DFT results

crystal & symmetry & system & observed & theory & computed lowest direct band-gap energy E_dir [eV] \\
\hline
ordered Hf0.5Ti0.5O2 & Pmc21 & - & - & HLE17 & 2.966 \\
half-Heusler TiPtGe & F-43m & +1.5% biaxial strain parallel to (110) & - & HSE06 & 2.406 \\
BaGaAlSe4 & P4/nbm & -0.75% biaxial strain parallel to (001) & - & r2SCANh & 3.212 \\
TiO2 & R3m & - & TiO2 (anatase, I41/amd): smallest direct gap 3.5 eV & HSE06+D3(BJ) & 2.731 \\